Cd2SSe3Sn2 (space group Pmm2, No. 25) / DFT (PBEsol) / E_form -0.45 eV/atom
SSe2Zn3 (space group P3m1, No. 156) / DFT (PBEsol) / E_form -0.71 eV/atom
AgLa2Ni (space group R3m, No. 160) / hybrid DFT (HSE06) / E_form -0.19 eV/atom
Ba4InP4Tl3 (space group Cm, No. 8) / PET-OMat-S (machine-learned potential) / E_form -0.66 eV/atom
AlCuO2 (space group I-42d, No. 122) / DFT (r2SCAN) / E_form -2.08 eV/atom
AsB5N4 (space group I-4, No. 82) / RPA@r2SCAN / E_form -0.56 eV/atom
Br3Cs2IRb2 (space group Cmmm, No. 65) / AM05 / E_form -1.95 eV/atom
Cr2MnTa (space group F-43m, No. 216) / DFT (r2SCAN) (remark: doubtful: a missing or small moment may come from starting with too little spin, or none) / E_form 0.23 eV/atom
SeTeZr2 (space group Imma, No. 74) / hybrid DFT (HSE06) / E_form -1.19 eV/atom
Hg4PbTe5 (space group Imm2, No. 44) / DFT-LDA (remark: doubtful: it includes the strain energy of another functional's geometry) / E_form -0.10 eV/atom
Hg5S2Se2Te (space group R3m, No. 160) / DFT (PBEsol) / E_form -0.17 eV/atom
Cu2O2Pb (space group I41/amd, No. 141) / DFT (r2SCAN) / E_form -0.70 eV/atom
AlGaV6 (space group Pm-3, No. 200) / AM05 (remark: doubtful: it includes the strain energy of another functional's geometry) / E_form -0.17 eV/atom
Pb2BiNbO6 (space group C2/m) / optB86b-vdW (remark: doubtful: it includes the strain energy of another functional's geometry) / E_form -1.84 eV/atom
F6SrTi (space group Fm-3m, No. 225) / DFT (PBEsol) / E_form -3.67 eV/atom
AlGeV (space group P4/nmm, No. 129) / DFT (r2SCAN) / E_form -0.28 eV/atom
SeTeY2 (space group P4mm, No. 99) / DFT-LDA / E_form -1.61 eV/atom
AgBaF6 (space group R-3m, No. 166) / PET-MAD-S 1.6 (machine-learned potential) / E_form -2.25 eV/atom
Ge4Pb3Sn5 (space group P3m1, No. 156) / PET-OMAD-S (machine-learned potential) / E_form 0.14 eV/atom
NiPtH6 (space group R-3) / hybrid DFT (HSE06) / E_form 0.10 eV/atom
As3In5S3 (space group Pmm2, No. 25) / SOGGA / E_form -0.28 eV/atom
BaBe2As2 (space group I4/mmm) / DFT (PBEsol) / E_form -0.65 eV/atom
Bi3Sb2S (space group P-3m1) / PET-MAD-S 1.6 (machine-learned potential) / E_form -0.03 eV/atom
Ca4Ga6O13 (space group I-43m, No. 217) / TM / E_form -2.28 eV/atom
NbS8Sn3 (space group P-3m1, No. 164) / DFT-LDA / E_form -0.61 eV/atom
AcNaTe2 (space group P63/mmc, No. 194) / PET-MAD-S 1.6 (machine-learned potential) / E_form -1.58 eV/atom
Ca2LaO6Ta (space group R-3, No. 148) / MACE-MPA-0 (machine-learned potential) / E_form -3.27 eV/atom
GaInMg2 (space group P4/mmm, No. 123) / r2SCAN+rVV10 / E_form -0.13 eV/atom
MgSi5 (space group P-6m2) / r2SCAN+rVV10 / E_form 0.58 eV/atom
RbMgSbCl6 (space group P312) / AM05 / E_form -1.43 eV/atom
CuRu4Ti3 (space group Pmmm, No. 47) / WC (remark: doubtful: it includes the strain energy of another functional's geometry) / E_form -0.48 eV/atom
PtS10Sn2Zr2 (space group P-3m1, No. 164) / r2SCAN+rVV10 / E_form -1.09 eV/atom